First-principles data

Compound & Space group & System & Theory & Average outward movement of the atoms coordinating the defect site [Å] & Maximum displacement of a host atom from its unrelaxed position [Å] \\
\hline
Pd$_2$Se$_2$Y$_7$ & Imm2 & neutral Vac$_\text{Y}$ center (next to 2 Pd and 2 Se), supercell of 33 atoms & DFT-r2SCAN & 0.068 & 0.177 \\
Mg5GaSn & P4/mmm & neutral Ga-on-Sn antisite, 28-atom cell & DFT-r2SCAN & -0.070 & 0.113 \\
HfZr3O8 & Cm & neutral O vacancy (site 5 of 8), 36-atom cell & DFT-r2SCAN & -0.003 & 0.056 \\
Si$_8$Ti$_2$VZr & Amm2 & neutral Va$_\text{Si}$ center (next to 4 Si, 2 Ti and 2 V), supercell of 36 atoms & DFT-r2SCAN & -0.028 & 0.190 \\